Simulation summary

Formula	Theory	Remark	0 K thermochemical limit for the reaction [eV]
H⁻ production by DEA to gas-phase InH2(NiPr2) with InH(NiPr2) as the neutral fragment	r2SCAN-D4//ωB97X-D3(BJ)	not checked against measurements	2.21
gas-phase ion-pair formation e⁻ + RuMe3 → RuMe2⁺ + CH3⁻ + e⁻	r2SCAN-D4//ωB97X-D3(BJ)	not checked against measurements	9.75
H⁻ production by DEA to gas-phase SiHBrI with SiBrI as the neutral fragment	B2GP-PLYP-D3(BJ)//ωB97X-D3(BJ)	not checked against measurements	1.54
gas-phase dissociative electron attachment e⁻ + InH3(OMe2) → InH2(OMe2)⁻ (as loosely held pieces) + H	ωB97M-V//ωB97X-D3(BJ)	not checked against measurements	2.05